HSE06 predicts that HfIrNi [P21/m] has a calculated band gap of 0.00 eV.

PET-OMAD-S (machine-learned potential) predicts that a neutral Mg vacancy (next to 7 Ag and 1 Au) in Mg3AuAg2 [P-3m1] (36-atom cell, from the pure elements) has a formation energy of 1.51 eV.

HSE06 gives the (110) facet of Mg2Sc2Co [I4/mmm] (slab thickness = 8.8 Å) (remark: doubtful) a density of states within about 0.2 eV of the Fermi energy of 0.416 states/eV per atom.

HISS gives Co_{Ni} (site 3 of 5) in Ni12AlAs3 [P4/mmm] (8.33% Co substitution) a density of states within about 0.4 eV of the Fermi energy of 0.256 states/eV per atom, a spin polarization near the Fermi level of 12.22 %, a cell spin magnetic moment of 6.829 μ_B and a largest local spin magnetic moment μ_spin of 1.834 μ_B.

HSE06 predicts that the (11-20) facet of Hf4AlC2Se [P-6m2] (slab thickness = 6.6 Å) has a work function Φ of 3.42 eV.

LDA predicts that RhCo2Ni3Al6 [P4mm] has a density of states within about 0.4 eV of the Fermi energy of 0.464 states/eV per atom and a largest local spin magnetic moment μ_spin of 0.004 μ_B.

PBEsol predicts that Ni_{Co} (site 1 of 5) in Fe3Co5 [P4mm] (site fraction 1/20) has a density of states within about 0.4 eV of the Fermi energy of 0.970 states/eV per atom, a spin polarization near the Fermi level of -59.30 %, a cell spin magnetic moment of 64.54 μ_B and a largest local spin magnetic moment μ_spin of 2.709 μ_B.

HSE12s predicts that ScV2Ga4 [I4/mmm] has a density of states within about 0.4 eV of the Fermi energy of 0.379 states/eV per atom.

HSE06 predicts that Mg3La2Pd2 [C2/m] has a calculated band gap of 0.00 eV.

HSE06 predicts that the (10-10) surface of CaPtSn [P-62m] (19.1 Å film) (remark: doubtful: it includes the strain energy of another functional's geometry) has a specific surface energy of 0.95 J/m2.

PBE0 gives wurtzite-stannite copper cadmium tin sulfide a calculated energy separation between the highest filled and lowest empty states of 1.947 eV.

HSE06 gives Cl_{O} (6-fold site) in Ba3SrNb2O9 [P-3m1] (site fraction 1/18) (remark: doubtful: it includes the strain energy of another functional's geometry) an energy of substitution of 3.58 eV.

r2SCAN gives the (100) facet of ordered In0.2Al0.8N [I-4] (slab thickness = 14.2 Å) a valence band maximum below the vacuum level of 5.98 eV.

HSE06 gives Va_{In}⁰ (site 3 of 6) in In6GaP5As2 [Cm] (supercell of 42 atoms) a calculated energy separation between the highest filled and lowest empty states of 0.000 eV.

TPSS gives Sb_{Sn} in a sheet of InSnTe (site fraction 1/8) a work function Φ of 4.08 eV.

PBEsol predicts that Fe4Ge [I4/m] has an E_f of -0.09 eV/atom.

SG4 predicts that the (100) facet of ordered Ta0.5Nb1.5C [Pmn21] (slab thickness = 9.2 Å) (remark: doubtful: it includes the strain energy of another functional's geometry) has a specific surface energy of 3.56 J/m2.

r2SCAN gives a neutral O vacancy (next to 2 Ru and 1 W) in WRuO4 [Cmmm] (24-atom cell) a mean outward displacement of first-shell atoms from the defect site of -0.037 Å and a maximum host-atom displacement of 0.103 Å.

MACE-MPA-0 (machine-learned potential) predicts that ZrSn3Se8 [P2/m] (remark: doubtful: it includes the strain energy of another functional's geometry) has an E_f of -0.56 eV/atom.

r2SCAN predicts that CuAgAl2S3Te [P1] has an electron effective mass m* of 0.24 m_e.

HSE06 predicts that ScAg5 [P4/mmm] has a density of states within about 0.4 eV of the Fermi energy of 0.352 states/eV per atom.

HSE06 gives Va_{Zn}⁰ in HfRh2Zn [P4/mmm] (32-site supercell, all Δμ = 0 relative to the elemental phases) (remark: doubtful: it includes the strain energy of another functional's geometry) a formation energy of 2.47 eV.

PET-OMat-S (machine-learned potential) predicts that the (100) facet of Hf2Ni2AlSb [I-42d] (slab thickness = 10.5 Å) has a specific surface energy of 1.82 J/m2.

PBEsol gives Ru substituting for Co (site 1 of 2) in Ca2Co3O8 [C2/m] (1 in 6) a density of states within about 0.4 eV of the Fermi energy of 0.572 states/eV per atom, a spin polarization near the Fermi level of -45.68 %, a cell spin magnetic moment of 5.06 μ_B and a largest local spin magnetic moment μ_spin of 0.601 μ_B.